{"compound": "intermetallic Mn2PdZn", "space_group": "No. 123", "method": "WC", "mean density of states in a window of roughly ±0.4 eV centred on E_F [states/eV per atom]": 0.824, "largest local spin magnetic moment μ_spin [μ_B]": 3.481}
{"compound": "1T-PtS2", "space_group": "No. 164", "measured": "density 7.85 g/cm³ (hexagonal, 298 K), a = 3.543, c = 5.039 Å (Cd(OH)2 type, 293 K, X-ray powder diffraction)", "method": "rev-vdW-DF2", "density ρ [g/cm^3]": 7.914, "average nearest-neighbor distance [Å]": 2.404, "cell length a [Å]": 3.587, "c [Å]": 4.880, "average S-site bond length (3 nearest neighbors) [Å]": 2.404}
{"compound": "NiCu", "space_group": "P-6m2", "method": "DFT-PBE", "remark": "doubtful: it includes the strain energy of another functional's geometry", "energy relative to the P4/nmm phase [meV per atom]": 12.32}
{"compound": "Cr9Cu3O16 (chromium copper oxide)", "space_group": "No. 5", "method": "PBE+U", "formation enthalpy [eV/atom]": -2.02}
{"compound": "Ta2NS", "space_group": "No. 38", "system": "uniaxial strain ε = +1.2% along [010]", "method": "PET-OMAD-S (machine-learned potential)", "V/N [Å^3/atom]": 13.9}
{"compound": "ScGe2SbTe5", "space_group": "P3m1", "system": "+0.5% biaxial strain in the (0001) plane", "method": "PBEsol0", "calculated band gap E_g [eV]": 1.25}
{"compound": "TiMo3N4 (titanium molybdenum nitride)", "space_group": "No. 164", "method": "MACE-MPA-0 (machine-learned potential)", "formation enthalpy [eV/atom]": -0.71}
{"compound": "BiSbTe3", "system": "two-dimensional (2D) nanosheet", "method": "DFT-PBEsol", "ionization potential [eV]": 5.14}
{"compound": "intermetallic Pd2NiSn", "space_group": "No. 59", "method": "DFT-PBE", "V/N [Å^3/atom]": 15.5}
{"compound": "AuGaTe2 (gold gallium telluride)", "space_group": "No. 160", "system": "same cell size and shape as AuInTe2", "method": "DFT-PBE", "calculated band gap E_g [eV]": 0.00}
{"compound": "TiMoN2 (titanium molybdenum nitride)", "space_group": "No. 164", "method": "DFT-r2SCAN", "net magnetization [μB per atom]": 0.11}
{"compound": "NbW2S5Se", "system": "sheet, +3% uniaxial strain along a shortest lattice vector", "method": "PET-OMat-S (machine-learned potential)", "strain energy [meV per atom]": 8.380, "in-plane uniaxial stress (+ tensile, − compressive) [N/m]": 2.865}
{"compound": "ordered Ta0.5Nb0.5C", "space_group": "No. 156", "system": "same cell size and shape as TaNbN2", "method": "DFT-r2SCAN", "average nearest-neighbor distance [Å]": 2.208, "average C-site bond length (6 nearest neighbors) [Å]": 2.211}
{"compound": "SnZrWSe6 (tin zirconium tungsten selenide)", "space_group": "No. 156", "system": "6 GPa", "method": "rev-vdW-DF2", "mean density of states in a window of roughly ±0.2 eV centred on E_F [states/eV per atom]": 0.250}
{"compound": "C14 ZrMn2", "method": "MACE-MPA-0 (machine-learned potential)", "V/N [Å^3/atom]": 14.5}
{"compound": "LaBiAl2O6 (lanthanum bismuth aluminum oxide)", "space_group": "No. 121", "method": "HSE06@PBE", "calculated band gap E_g [eV]": 3.91}
{"compound": "CdSiCS", "space_group": "No. 156", "method": "DFT-PBEsol", "Debye temperature from elastic constants [K]": 477.4}
{"compound": "ferroelectric LiNbO3", "measured": "optical gap 3.9 eV (single crystal, 298 K, approximate, absorption edge near 320 nm, undoped, unreduced)", "method": "HSE06@PBE", "calculated band gap E_g [eV]": 5.45}
{"compound": "ordered WSe0.5Te1.5", "space_group": "No. 156", "method": "PET-OMat-S (machine-learned potential)", "remark": "doubtful: it includes the strain energy of another functional's geometry", "formation enthalpy [eV/atom]": -0.17}
{"compound": "ordered SnSe0.5S1.5", "system": "two-dimensional (2D) nanosheet, isotropic in-plane strain of +0.75%", "method": "DFT-PBE", "calculated band gap E_g [eV]": 1.25}
{"compound": "Si3Ge5", "space_group": "P-43m", "system": "-0.5% biaxial strain in the (001) plane", "method": "PBE0@PBE", "calculated minimum direct band gap [eV]": 1.630}
{"compound": "Cs3ZnBr5 (cesium zinc bromide)", "space_group": "No. 140", "method": "DFT (LDA)", "calculated band gap E_g [eV]": 3.44}
{"compound": "NiSbS4", "space_group": "No. 10", "method": "DFT-PBEsol", "mean density of states in a window of roughly ±0.2 eV centred on E_F [states/eV per atom]": 0.489}
{"compound": "K2V4O9 (potassium vanadium oxide)", "space_group": "No. 12", "method": "PBE+U", "formation enthalpy [eV/atom]": -2.45}
{"compound": "Li8MnO6 (lithium manganese oxide)", "space_group": "No. 148", "system": "2.5 GPa", "method": "DFT-r2SCAN", "cell length a [Å]": 5.270, "c [Å]": 14.52, "density ρ [g/cm^3]": 2.946, "average nearest-neighbor distance [Å]": 1.893, "average Mn-site bond length (6 nearest neighbors) [Å]": 1.945}
{"compound": "kesterite-type Cu2ZnSnS4", "system": "+4.5% strain along [100], no Poisson relaxation", "method": "PET-OMAD-S+D3(BJ) (machine-learned potential)", "strain energy [meV per atom]": 11.77, "applied uniaxial stress (σ > 0 for tension) [GPa]": 4.372}
{"compound": "NaLiTa2O6 (sodium lithium tantalum oxide)", "space_group": "No. 225", "method": "MACE-MPA-0+D3(BJ) (machine-learned potential)", "remark": "without LO-TO splitting", "highest-frequency Γ mode without LO–TO splitting [cm^-1]": 989}
{"compound": "Ga3Ti2AlO9 (gallium titanium aluminum oxide)", "space_group": "No. 164", "method": "MACE-MPA-0 (machine-learned potential)", "formation enthalpy [eV/atom]": -2.08}
{"compound": "MgZnO2", "space_group": "Pmn21", "system": "+1% biaxial strain in the (001) plane, other dimensions held", "method": "DFT-PBEsol", "lowest ω_opt(Γ) (< 0 if imaginary) [cm^-1]": 77.69, "mean high-frequency relative permittivity": 3.715, "mean long-wavelength refractive index": 1.927}
{"compound": "Sr2HfNbO6", "space_group": "I4/m", "system": "-2.25% biaxial strain in the (100) plane", "method": "DFT-PBEsol", "V/N [Å^3/atom]": 12.8}
{"compound": "rock-salt TiN", "space_group": "Fm-3m", "system": "+1.5% biaxial strain in the (110) plane", "method": "RPBE", "mean density of states in a window of roughly ±0.2 eV centred on E_F [states/eV per atom]": 0.439, "average electron speed at the Fermi level [10⁵ m/s]": 6.799}
{"compound": "Ta2N2PF", "space_group": "No. 7", "method": "PBE+D3(BJ)", "density ρ [g/cm^3]": 9.108, "average nearest-neighbor distance [Å]": 2.131, "cell length a [Å]": 6.029, "b lattice parameter [Å]": 5.172, "c [Å]": 5.240, "β angle of the conventional unit cell [degrees]": 101.0}